Calculated properties

a mean-field microkinetic model on optB88-vdW//rev-vdW-DF2 (worse than guessing on published processes) gives thermal ALD of NiAl on Al/Ni-terminated NiAl(110) from Ni(tmeda)Cl2, then AlH3(N(CH3)3) (doses: 10 Pa for 2 s then 100 Pa for 10 s, with 5 s purges, tmeda: tetramethylethylenediamine) (remark: this model missed its lab check; the model has no sink for the precursor's carbon, so any that stays limits growth; the cycles deposit an excess of the co-reactant's metal, off the film's composition, with solid AlN favoured; the amount may depend on the film's assumed reach; the co-reactant alone keeps depositing its own metal) a net Al growth per cycle at 200 °C of 1.2e+07 atoms/nm².

a mean-field microkinetic model on rev-vdW-DF2 (worse than guessing on published processes) predicts that thermal ALD of CuAl on Al/Cu-terminated η2-CuAl(001) (axes b < c < a) from Cu(acac)2, then Al(C2H5)3 (doses: 10 Pa for 2 s then 100 Pa for 10 s, with 5 s purges, acac: acetylacetonate) (remark: this model missed its lab check; growth from the precursor alone may be false; the precursor already loosens a ligand as it lands; the model has no sink for the precursor's carbon, so any that stays limits growth; saturation is unsure, as dense layers rebuild the surface; no growth of CuAl, with solid C favoured; that may be false, as this functional puts deposition too far uphill; the co-reactant alone keeps depositing its own metal) has a net Al growth per cycle at 300 °C of 0.00 atoms/nm² and a net Cu growth per cycle at 300 °C of 0.00 atoms/nm².

a mean-field microkinetic model on optB88-vdW//rev-vdW-DF2 (worse than guessing on published processes) predicts that thermal ALD of CoAl with CoCp(CO)2 as the cobalt precursor, followed by Al(CH3)3 and finally H2, on the Al/Co termination of CoAl(110) (doses: 10 Pa for 2 s then 100 Pa for 10 s then 100 Pa for 10 s, with 5 s purges) (remark: this model missed its lab check; the model has no sink for the precursor's carbon, so any that stays limits growth; no growth of CoAl, with solid C favoured; that may be false, as this functional puts deposition too far uphill) has a net Al growth per cycle at 300 °C of 0.00 atoms/nm² and a net Co growth per cycle at 300 °C of 0.00 atoms/nm².

a mean-field microkinetic model on rev-vdW-DF2 (worse than guessing on published processes) gives thermal ALD of ZrAl3 on Al-terminated D023-ZrAl3(110) from Zr(N(CH3)2)3Cp, then AlI3, then H2 (doses: 10 Pa for 2 s then 100 Pa for 10 s then 100 Pa for 10 s, with 5 s purges) (remark: this model missed its lab check; the model has no sink for the precursor's carbon, so any that stays limits growth; saturation is unsure, as dense layers rebuild the surface; etching, with solid ZrN favoured; that may be false, as this functional puts deposition too far uphill) a net Al growth per cycle at 300 °C of -1.2 atoms/nm² and a net Zr growth per cycle at 300 °C of -0.39 atoms/nm².

a mean-field microkinetic model on RPBE//rev-vdW-DF2 (worse than guessing on published processes) predicts that thermal ALD of CuAl2 on Al/Cu-terminated θ-CuAl2(101) from [CuI]3, then Al(C2H5)3 (doses: 10 Pa for 2 s then 100 Pa for 10 s, with 5 s purges) (remark: this model missed its lab check; growth may be false or begin too cold, as the functionals may put it too far downhill; growth from the precursor alone may be false; saturation is unsure, as dense layers rebuild the surface; self-limited growth, off the film's composition) has a net Al growth per cycle at 100 °C of 0.00 atoms/nm², a net Cu growth per cycle at 100 °C of 0.74 atoms/nm², a net Al growth per cycle at 200 °C of 0.00 atoms/nm², a net Cu growth per cycle at 200 °C of 2.2 atoms/nm², a net Al growth per cycle at 300 °C of 0.20 atoms/nm² and a net Cu growth per cycle at 300 °C of 7.1 atoms/nm².